Within rev-vdW-DF2, As substituting for Si at the coincidence interface of Pnma NiSi(010) with two sheets of graphene (one solute atom per 1.13 nm², matched at 4:21 surface cells, rotated by 12.6°, graphene strained by 2.4% and 1%) (remark: the same calculation in r2SCAN missed its lab check; an idealized interface, with no sites tried inside the graphene) is found to have a solute-induced change in the work of separation per solute atom in the Rice-Wang model, solute on the NiSi side after fracture (negative = embrittling) of 0.00 eV.
Ru substituting for Sc at the coincidence interface of Al3Sc(111) with Ti-terminated TiN(111) (one solute atom per 0.87 nm², matched at 1:4 surface cells, rotated by 0°, TiN strained by -3.4% and -3.4%) was studied in DFT-PBEsol (remark: the same calculation in r2SCAN missed its lab check; an idealized interface, with no sites tried inside the TiN; the conductor would break within itself first), where its solute-induced change in the work of separation per solute atom in the Rice-Wang model, solute on the TiN side after fracture (negative = embrittling) equals 2.71 eV.
argon at the sigma-3 (110) CSL twist boundary of body-centred cubic Mo (one impurity atom per 0.84 nm²) was studied in RPBE (remark: only its sign in r2SCAN was checked against measurements), where its change in ideal work of separation per segregant atom, Rice-Wang thermodynamic model, segregant at its most favourable site on either fracture surface (negative if embrittling) equals -7.93 eV.
C substituting for Si at the coincidence interface of C54 TiSi2(001) with two sheets of graphene (one solute atom per 0.59 nm², matched at 1:4 surface cells, rotated by 0.1°, graphene strained by -2.8% and -3.4%, with a the shortest axis and c the longest) was studied in r²SCAN+rVV10 (remark: the same calculation in r2SCAN missed its lab check; an idealized interface, with no sites tried inside the graphene; the fracture surfaces are metastable), where its solute-induced change in the work of separation per solute atom in the Rice-Wang model, solute on the TiSi<sub>2</sub> side after fracture (negative = embrittling) equals -0.61 eV and its change in interfacial work of separation ΔW<sub>sep</sub> per area, solute on the TiSi<sub>2</sub> side after fracture equals -0.17 J/m2.
P substituting for Ru at the coincidence interface of RuAl(110) with N-terminated TiN(111) (one solute atom per 1.64 nm², matched at 13:21 surface cells, rotated by 11.3°, TiN strained by 1.7% and -1.2%) was studied in DFT-PBEsol (remark: the same calculation in r2SCAN missed its lab check; an idealized interface, with no sites tried inside the TiN), where its solute-induced change in the work of separation per solute atom in the Rice-Wang model, solute on the TiN side after fracture (negative = embrittling) equals -1.43 eV.
Within RPBE, Ag at the Ru(0001)/TiN(111) coincidence interface with Ti-terminated TiN (A = 1.01 nm² per solute, coincidence lattice of 16:13 surface meshes, azimuthal rotation 13.9°, TiN strained by 0.3% and 0.3%) (remark: the same calculation in r2SCAN missed its lab check; an idealized interface, with no sites tried inside the TiN; the conductor would break within itself first) is found to have a solute-induced change in the work of separation per solute atom in the Rice-Wang model, solute on the TiN side after fracture (negative = embrittling) of -1.75 eV.
Hf at the [001] Σ13 (320) symmetric tilt grain boundary in fcc Cu (one impurity atom per 0.69 nm²) was studied in DFT-PBEsol (remark: only its sign in r2SCAN was checked against measurements), where its change in ideal work of separation per segregant atom, Rice-Wang thermodynamic model, segregant at its most favourable site on either fracture surface (negative if embrittling) equals 0.84 eV.
Within DFT (r2SCAN), Re at the coincidence interface of Cu(111) with Si-terminated 3C-SiC(111) (one solute atom per 0.72 nm², matched at 13:9 surface cells, rotated by 13.9°, SiC strained by -1.4% and -1.4%) (remark: this method missed its lab check; an idealized interface, with no sites tried inside the SiC; the conductor would break within itself first) is found to have a solute-induced change in the work of separation per solute atom in the Rice-Wang model, solute on the Cu side after fracture (negative = embrittling) of 1.15 eV and a segregation-induced change in ideal work of fracture per unit area, solute ending up on the Cu fracture surface of 0.26 J/m2.
the Σ5 (310)[001] symmetric tilt coincidence-site-lattice boundary in CsCl-type RhAl with Ag occupying the Al site (one impurity atom per 0.84 nm²) was studied in DFT (r2SCAN) (remark: not checked against measurements), where its change in ideal work of separation per segregant atom, Rice-Wang thermodynamic model, segregant at its most favourable site on either fracture surface (negative if embrittling) equals -0.30 eV, its solute-induced change in work of separation, with the solute at its most stable site on either fracture surface equals -0.06 J/m2 and its ΔE<sub>seg</sub>,surf vs substitutional site in bulk RhAl, most stable site on either fracture surface, negative if bound equals -0.91 eV.
magnesium segregated at the Mo(110)∥Si-terminated 3C-SiC(111) coincidence interface (A = 0.84 nm² per solute, coincidence lattice of 6:5 surface meshes, azimuthal rotation 19.5°, SiC strained by 2.3% and 0.2%) was studied in DFT-PBEsol (remark: the same calculation in r2SCAN missed its lab check; an idealized interface, with no sites tried inside the SiC), where its solute-induced change in the work of separation per solute atom in the Rice-Wang model, solute on the Mo side after fracture (negative = embrittling) equals -1.05 eV.
Ge substituting for Al at the Σ3 (111)[1-10] symmetric tilt grain boundary in NiAl with the CsCl structure (one impurity atom per 0.57 nm²) was studied in DFT (r2SCAN) (remark: not checked against measurements; the fracture surfaces are metastable), where its change in ideal work of separation per segregant atom, Rice-Wang thermodynamic model, segregant at its most favourable site on either fracture surface (negative if embrittling) equals -0.93 eV, its solute-induced change in work of separation, with the solute at its most stable site on either fracture surface equals -0.26 J/m2 and its ΔE<sub>seg</sub>,surf vs substitutional site in bulk NiAl, most stable site on either fracture surface, negative if bound equals -1.26 eV.
Within DFT-PBEsol, S at the Σ9 (114)[1-10] symmetric tilt grain boundary in bcc W (one solute atom per 0.85 nm²) (remark: only its sign in r2SCAN was checked against measurements) is found to have a change in ideal work of separation per segregant atom, Rice-Wang thermodynamic model, segregant at its most favourable site on either fracture surface (negative if embrittling) of -2.30 eV.